Computed values

gas-phase reaction MnCp(CO)2(NCMe) → MnCp(CO)2 + MeCN, NCMe: acetonitrile
functional: PBE0-D3(BJ)
initial-state Mn-N bond length for the ligand that is lost: 1.901 Å
total Mayer-Wiberg bond order to the leaving ligand: 0.50
relaxed stretching force constant of the bond being broken: 190 N/m
q_Bader(leaving ligand) in the reactant: -0.06 e
electronic dissociation energy with fragments kept at their geometries in the reactant: 157 kJ/mol